Calculated properties

According to LAK on r²SCAN geometries, an H atom (neighbours In at 1.85 Å (which has 3 O), In at 1.95 Å (4 O); nearest O at 2.51 and 2.51 Å) at an O vacancy holding two H (charge 0; as two H on metals; the missing O was bonded to 3 In; nearest metals In at 1.7 Å, In at 2.3 Å, In at 2.3 Å, In at 3.1 Å and In at 3.6 Å) in amorphous 10:1:1 indium-gallium-zinc oxide (remark: such values missed their lab check, which had only other elements; a learned potential made the glass) has a C_Q(²H) of 0.050 MHz and a quadrupolar asymmetry of 0.23.